First-principles data

## AlN, interstitial Co, charge -1, no free-carrier scattering, 1e20 defects/cm³, averaged over directions
r2SCAN + T-matrix and Boltzmann transport results
remark: this method missed its lab check on dopants that give free carriers; the defect's scattering is probably a little low
LTC at 300 K with the defect modelled as massless and altering only the interatomic force constants: 192 W m-1 K-1

## IM2 (aqueous Si–Ge cleavage by NH₂O⁻, Si(GeH₃)₃-GeH₃ cluster model of SiGe), 3 further explicit waters, etchant at 1 mol/L, associative path; at this point: with the bond broken and a new group on the center
B3LYP-D4/C-PCM results
length of the Si–Ge bond to the leaving group: 4.874 Å
Si–O bond distance (new bond): 1.700 Å
angle between the newly formed bond and the leaving-group bond: 53 degrees